Computed values

α-quartz SiO2(0001) with a surface F density of 9.7 nm⁻², etch step (*O)SiF3 + HCl(g) → *OH + SiClF3(g) (HCl breaking the last Si-O back bond; once the site has reacted with 1 HF), simulation cell of 1.44 nm² | HSE06-D3(BJ)//r2SCAN+rVV10 (remark: one edge is a state of the slab's back) | calculated electronic gap of the starting thin slab model, counting surface states: 7.74 eV | E_HOMO − E_vac of the slab before reaction: -10.19 eV | slab LUMO energy vs. vacuum before the reaction step: -2.46 eV | calculated transition-state bandgap of the thin slab with surface states: 6.59 eV | calculated band gap E_g of the thin slab after reaction (surface states included, any gas-phase product removed): 7.43 eV | slab HOMO energy vs. vacuum after reaction, with any gas-phase product removed: -9.88 eV
isolated neutral Mg–S diatomic system, energies in the center-of-mass system, collision at zero impact parameter, lowest state found | scalar-relativistic r2SCAN (remark: not checked against measurements) | r_min at 1 eV: 1.664 angstrom | r_min at 3 eV: 1.579 angstrom | r_min at 10 eV: 1.397 angstrom | r_min at 30 eV: 1.135 angstrom | r_min at 100 eV: 0.824 angstrom | r_min at 300 eV: 0.601 angstrom
underdense amorphous InGaZnO4 of density 4.75 g/cm³, O atom (bonded to 1 In, 1 Ga and 1 Zn; 3.56 Å from the defect) at interstitial H (charge -1; as H on metal; nearest metals Ga at 1.6 Å, In at 2.6 Å, Zn at 2.7 Å, In at 3.4 Å and Ga at 3.6 Å) | LAK on r2SCAN geometries (remark: such values missed their lab check; a learned potential made the glass; usually not the lowest form at this charge) | ¹⁷O NMR quadrupolar coupling parameter C_Q: 5.64 MHz
an isolated pair of neutral Co and Cu atoms, lowest electronic state found, head-on collision, by centre-of-mass energy | scalar-relativistic Hartree-Fock (remark: not checked against measurements) | r_min at 3 eV: 1.814 angstrom | r_min at 10 eV: 1.510 angstrom | r_min at 30 eV: 1.237 angstrom | r_min at 100 eV: 0.963 angstrom | r_min at 300 eV: 0.736 angstrom | r_min at 1000 eV: 0.527 angstrom
O vacancy in the near-interface region of crystalline monoclinic HfO2(001) on amorphous SiO2, m-HfO2, 0.7 Å from interface 1, 2×Hf coordination | DFT-HSE06 (remark: one site in one model) | net spin polarization N↑ − N↓ in charge state 0: 0.00 Bohr magnetons | shortest Hf-Hf distance across the vacancy in charge state 0: 3.24 angstrom
Ir(111) surface with a 1/4 ML (2×2) oxygen overlayer in fcc hollow sites, C atom (in C2H5; bonded to 2 H and C, and to O of the surface) of reacted AlEt3 (split into C4H10Al (on Ir and O) and C2H5 (on O)), surface coverage 0.98 nm⁻² | PBEsol ΔSCF on r2SCAN+rVV10 geometries (remark: not checked against measurements; other products may be lower) | core-level C 1s binding-energy shift (relative to C bonded to 2 H, C and Al in gaseous AlEt3, after adding the adsorbate-free surface's work function): 2.07 eV
dissociation of adsorbed HCN into adsorbed CN and H on the Co/Si-terminated CoSi(100) surface | r2SCAN+rVV10//rev-vdW-DF2 (remark: not checked against measurements; the slab's lower magnetic state isn't used) | reaction energy at infinite separation of the adsorbed species: 0.09 eV
the gas-phase ligand exchange MoO2Br2 + AlH3 → MoH(O)2Br + AlH2Br | r2SCAN-D4//ωB97X-D3(BJ) (remark: not checked against measurements; the saddle lies below the separated products) | ΔH‡ (298 K, singlet path, vs. separated reactants): -65.9 kJ/mol
α-Al2O3 (R-3c), H on O's site, charge -1, H relaxed off the site, like an interstitial beside a vacancy, no free-carrier scattering, 1e20 defects/cm³ | r2SCAN + T-matrix and Boltzmann transport (remark: this method missed its lab check on dopants that give free carriers) | mean rate of pure mass-difference scattering of phonons by defects at 2 THz: 0.020 ns⁻¹ | mean rate of pure mass-difference scattering of phonons by defects at 3 THz: 0.095 ns⁻¹ | mean rate of pure mass-difference scattering of phonons by defects at 4 THz: 0.28 ns⁻¹ | mean rate of pure mass-difference scattering of phonons by defects at 6 THz: 1.2 ns⁻¹ | mean rate of pure mass-difference scattering of phonons by defects at 8 THz: 2.5 ns⁻¹ | mean rate of pure mass-difference scattering of phonons by defects at 12 THz: 12 ns⁻¹
slab of Si(111) in which every first-layer atom is bonded to one CH3, etch step (*Si)3Si(CH3) + H2O(g) → (*Si)2Si(CH3)(OH) + *SiH (H2O breaking the Si-Si back bond), simulation cell of 1.15 nm² | RPBE//r2SCAN+rVV10 (remark: not checked against measurements) | adsorption energy E_ads before reaction (negative = exothermic): 0.03 eV | product energy relative to the separated reactants: 1.58 eV
gas-phase reaction P(NEt2)3 → P(NHEt)(NEt2)2 + C2H4 | PBE0-D3(BJ) (remark: not checked against measurements) | one-step activation enthalpy at 298 K: 280.1 kJ/mol | Δ‡S (one step, 298 K, 1 bar): -4 J/(mol K)
A-lanthanum sesquioxide, pair made of a La monovacancy and an O monovacancy (V_La–V_O), ground-state configuration in each charge state | DFT-r2SCAN (remark: the pair may not be bound; not checked against measurements) | lowest eigenvalue of the elastic dipole tensor in charge state -3, with the Fermi level at the VBM (positive for lattice expansion): 6.7 eV | intermediate principal component of the defect elastic dipole in charge state -3, Fermi energy at the valence-band maximum, positive for a defect that expands the host: 16.5 eV | elastic dipole tensor, max. principal value (q = -3, E_F at VBM, > 0 for expansion): 18.6 eV
the reaction Cu(acac)2* → Cu(CH3C(O)CHC(CH2)O)(acac)* + H* on Al-terminated θ-CuAl2(001), acac: acetylacetonate | r2SCAN+rVV10//rev-vdW-DF2 (remark: this method puts whole depositions too far uphill; a bond is so stretched that an adsorbate may be little more than its pieces; the surface itself rearranges) | reaction energy at infinite separation of the adsorbed species: -0.58 eV
reaction Ru(PhEt)(chd)* → Ru(chd)* + PhEt* on Ru(10-15), PhEt: ethylbenzene, chd: 1,3-cyclohexadiene | rev-vdW-DF2 (remark: this method puts whole depositions too far uphill; a bond is so stretched that an adsorbate may be little more than its pieces) | reaction energy at infinite separation of the adsorbed species: -0.61 eV
β-trisilicon tetranitride, pair made of a N monovacancy and an interstitial H atom (V_N–H_i), charge -3, spin 1/2, on the N site with 3 Si at a mean 1.74 Å, about Cs symmetry, nucleus: H with 1 Si at 1.57 Å, part of the defect, 1.57 Å from the atom with the most spin | r2SCAN on HSE06 geometries | A_iso(¹H): -8.30 MHz | ¹H dipolar hyperfine coupling T (A∥ = a_iso + 2T): 3.13 MHz | local spin population from Voronoi analysis: 0.013 electrons
gaseous Co(OMe), name: methoxocobalt | r2SCAN-D4//ωB97X-D3(BJ) (remark: not checked against measurements; a ground state's spin is unsure; not a one-electron transition, so may not be a spectrum's first strong band) | vertical ionization potential: 7.66 eV
SiO2 on the polar faces of 4H-SiC (model 3), O atom (bonded to 2 Si at 1.61 Å with an angle of 158°; 5.4 Å into the amorphous SiO2 from the interface at the Si face (0001) of 4H-SiC) in a stack | HSE06 ΔSCF (remark: atoms' shifts narrowly missed their lab check; one small model of the interface) | O 1s binding energy shift relative to the average inside the amorphous SiO2: 0.08 eV
bare Mo(110) surface, O atom (in C5O5W; bonded to C, and to 3 Mo of the surface) of the adsorbed product of the step W(CO)6 → W(CO)5* + CO*, surface coverage 0.89 nm⁻² | r2SCAN+rVV10 (remark: the product may have lower forms) | r(O-C): 1.35 angstrom | shortest O(adsorbate)–Mo(surface) bond length: 2.25 angstrom | max. O-Mo bond length (adsorbate-substrate): 2.36 angstrom | height along the surface normal, measured from the adsorbate-free slab's topmost heavy atom: 1.6 angstrom
antipolar orthorhombic (Pbca) Hf0.5Zr0.5O2 with Ge on 6.25% of the cation sites, clamped to the polar phase's (001) plane at 0% biaxial strain, in its own lowest orientation, one quasi-random Hf15Zr15Ge2O64 cell | r2SCAN+rVV10 (remark: not checked against measurements) | energy referenced to the polar Pca21 film: 15.9 meV per formula unit
dissociation of adsorbed CH3NHCCH into adsorbed CH3NCCH and H on the Al/Co-terminated CoAl(110) surface | rev-vdW-DF2 (remark: not checked against measurements) | reaction energy at infinite separation of the adsorbed species: -0.12 eV
homogeneous gas-phase protolytic reaction between ScBr3 and CH3OH producing Sc(CH3O)Br2 and HBr | ωB97X-D3(BJ) | ΔS of reaction at 1 bar and 298 K: 3.4 J/(mol K) | ZPE correction to ΔH_rxn: -11.7 kJ/mol
h-boron nitride (P63/mmc, no. 194), interstitial W atom (W_i) | DD-RSH-CAM (remark: a lower state may be missing; this method missed its lab check) | upper limit of the stable charge-state range: 3 e | minimum stable charge q_min: -1 e
O-doped wurtzite Ga0.75Sc0.25N with O on 12.5% of anion sites and charge-compensating vacancies on 4.17% of cation sites, fully relaxed Ga34Sc12N42O6 supercell, one special quasi-random structure | DFT-PBEsol (remark: the same calculation in r2SCAN+rVV10 missed its lab check) | ε_∞ perpendicular to c: 5.80 | ε_∞ parallel to c: 5.86
the gas-phase dissociation CS2⁺ → CS + S⁺ | ωB97M-V//ωB97X-D3(BJ) (remark: not checked against measurements) | reaction energy for dissociation at 0 K: 5.02 eV
gas-phase dissociation Ga(NMe2) → Ga + NMe2 | ωB97M-V//ωB97X-D3(BJ) (remark: not checked against measurements) | BDE(0 K): 3.06 eV
charge-compensated Gd-doped tetragonal ZrO2 (P42/nmc) with Gd on 12.5% of cation sites and vacancies on 3.12% of O sites, epitaxially strained to the (001) plane of the polar phase at -2% biaxial strain, in its own lowest-energy orientation, single Zr28Gd4O62 SQS | r2SCAN+rVV10 | Q_Bader(Gd), mean: 2.22 e | Q_Bader(Zr), mean: 2.69 e | Q_Bader(O), mean: -1.36 e
gaseous Co(dmae)3, dmae: 2-dimethylaminoethoxo | PBE0-D3(BJ) (remark: a ground state's spin is unsure) | electric dipole moment: 1.81 D | E(HOMO): -5.55 eV | calculated ε_LUMO − ε_HOMO: 3.90 eV | vibrational zero-point energy: 1146.6 kJ/mol | S°(298 K): 650 J/(mol K) | harmonic wavenumber of the most intense infrared absorption: 3031 cm⁻¹
dissociation of adsorbed CCHCHCHC into adsorbed CCHCHCC and H on the Al/Sc-terminated Al3Sc(111) surface | RPBE//rev-vdW-DF2 (remark: a much lower path may exist) | activation energy from the adsorbed reactant: 1.37 eV
the gas-phase dissociative electron attachment e⁻ + CoCp(C2H4) → Co(C2H4)⁻ + Cp | PBE0-D3(BJ)//ωB97X-D3(BJ) (remark: not checked against measurements; a ground state's spin is unsure) | 0 K thermochemical limit for the reaction: 3.49 eV
reaction AlF2Br⁺(g) → AlFBr(g) + F⁺(g) | ωB97M-V//ωB97X-D3(BJ) (remark: not checked against measurements) | reaction energy for dissociation at 0 K: 12.80 eV
Ni (Fm-3m), interstitial Cl, ferromagnetic, most stable site, Cl next to 6 Ni, Cl taken from HCl with release of H2 | r2SCAN on rescaled RPBE geometries (remark: not checked against measurements; this functional tends to overestimate metals' moments) | dissolution energy neglecting zero-point vibrations: 6.03 eV | E_sol incl. RPBE ZPE: 6.05 eV
Bi substituting for Ti in amorphous Ti42C17N41, avg. over sites | PBEsol on r2SCAN geometries (remark: not checked against measurements; a learned potential made the glass; some hops differ from the host atom's; sites were chosen for an easy hop of the host's atom) | binding energy to a neighboring Ti vacancy (positive = attractive): 1.11 eV | activation energy offset from titanium self-diffusion by vacancy hopping (migration energy difference minus vacancy binding energy): -1.88 eV